Calculated properties

r²SCAN+rVV10//rev-vdW-DF2 gives the reaction CH2OH* → CH2* + OH* on Cu(111) (remark: the same calculation in rev-vdW-DF2 missed its lab check) an activation energy from the adsorbed reactant of 0.95 eV. rev-vdW-DF2 predicts that the band of the bend of OH bonded to Hf (one mode per cell) at the reacting site before the step O-H* + SiMe3(NMe2) → O-SiMe3* + HNMe2 on hydroxyl-terminated monoclinic HfO2(-111) with 2.3 terminal and 2.3 bridged OH per nm² (in-plane cell area of 1.3 nm²) (remark: such values missed their lab check in r2SCAN+rVV10) has a harm. freq. of 679 1/cm.